Simulation summary

- trigonal TaSi2C3 (P3m1): DFT-HSE06 bulk elastic modulus 222 GPa
- KIrS2 (P-3m1): PET-MAD-S 1.6 (machine-learned potential) bulk elastic modulus 69 GPa
- CsRbPb2STe2 (Cm): DFT-PBEsol bulk elastic modulus 14 GPa
- rhombohedral BaMg3C4N8 (R-3m): DFT-PBEsol bulk elastic modulus 82 GPa